Calculated properties

| compound | symmetry | system | theory | remark | electron affinity [eV] |
|---|---|---|---|---|---|
| Bi3ScSe6 | P21/m | (10-1) surface, ending in Bi (out of BiSe) over Se (out of BiSe) and Se, from the bulk band edges | HSE06 | - | 3.6 |
| C6H5Br3Se (021) | C2/c | top layer H (out of HBr), then half a plane of C2H2Br2, H, C, C, Br (out of HBr) and H, from the bulk band edges | r2SCAN+rVV10 | - | 4.8 |
| Cs3AlP2 (100) | P2_1/c | top layer Cs, then Cs, from the bulk band edges | HSE06 | The ionisation energy lies outside the usual range, so it may be wrong | 0.5 |
| SrV(AsO4)2 (001) | C2/m | top layer half a plane of Sr, then O, from the bulk band edges | HSE06 | - | 2.6 |
| Sr2GeO4 (strontium orthogermanate) | P2_1/c | (010) facet, top layer half a plane of Sr, then O, from the bulk band edges | r2SCAN | - | 0.2 |
| HfZrO4 (hafnium zirconate) | I4_1md | (211) facet, top layer O, then Zr, O, O and Zr, from the bulk band edges | HSE06 | - | 2.1 |
| MnAl2Te4 (001) | I-42m | top layer half a plane of Mn, then 2 Te, from the bulk band edges | HSE06 | - | 4.2 |
| YScO3 (yttrium orthoscandate) | Pnma | (001) facet, top layer 2 O, then O, from the bulk band edges | r2SCAN | - | 1.0 |
| Na2OsO4 (11-20) | P-62m | top layer Na3O2, then O, from the bulk band edges | HSE06 | - | 3.1 |
| LiH2PO3 (lithium dihydrogen phosphite) | Pna2_1 | (100) facet, top layer O, then Li, from the bulk band edges | HSE06 | - | -0.6 |
| C9H9ClCuN5 (011) | P-1 | top layer H, then half a plane of H and C, from the bulk band edges | HSE06 | - | 2.6 |
| LaCuTeSe (112) | P2_1/c | top layer Te (out of La2CuTeSe), then La2CuSe (out of La2CuTeSe) and Se, from the bulk band edges | HSE06 | - | 4.1 |
| Sn2H3CPO3Cl2 | P-1 | (001) surface, ending in Sn over Cl, from the bulk band edges | HSE06 | - | 2.1 |
| hexagonal elpasolite Cs2NaAlF6 (0001) | R-3m | top layer half a plane of Na, then Cs, from the bulk band edges | HSE06 | - | -1.6 |
| MgGa2F6 (11-1) | C2/c | top layer F (out of MgF), then Mg (out of MgF) and 3 F, from the bulk band edges | HSE06 | - | 3.3 |
| MgVN2 (10-1) | P2/c | top layer MgVN2, then MgVN2, from the bulk band edges | HSE06 | - | 2.7 |
| LaAlH6 | R-3m | (10-10) surface, ending in H over 2 H and LaAl, from the bulk band edges | HSE06 | - | 3.1 |
| HgCdSeS (01-18) | R3m | top layer HgCdSeS, then HgCdSeS, from the bulk band edges | HSE06 | - | 5.1 |
| Ba7Fe(BO3)6 (100) | P-1 | top layer B, then O, from the bulk band edges | r2SCAN | - | 4.7 |
| TiFeRhAl | F-43m | (100) surface, ending in FeRh over TiAl, from the bulk band edges | r2SCAN | - | 3.6 |
| Na4CoO4 | P-1 | (10-1) surface, ending in Na over NaO, from the bulk band edges | HSE06 | - | 1.8 |
| Na3NiH5 (111) | Cmcm | top layer Na, then Na, from the bulk band edges | r2SCAN | - | 1.7 |
| perovskite strontium tantalum oxynitride (110) | - | top layer O, then Ta2N2, from the bulk band edges | r2SCAN | - | 4.3 |
| CaZnFe(AsO4)2(O2) | P-1 | (010) facet, top layer O, then Fe (out of CaFe) and O, from the bulk band edges | r2SCAN+U | - | 6.5 |